According to DFT (PBEsol), cleavage along the (10-11) plane of hexagonal cobalt (Co) (P6<sub>3</sub>/mmc, no. 194) (remark: this method missed its lab check; leaves out plastic flow and lattice trapping) has a minimum Griffith mode-I fracture toughness over crack-front directions of 1.37 MPa m^0.5 and a mode I critical stress intensity factor from the Griffith criterion, maximized over crack-front directions of 1.43 MPa m^0.5.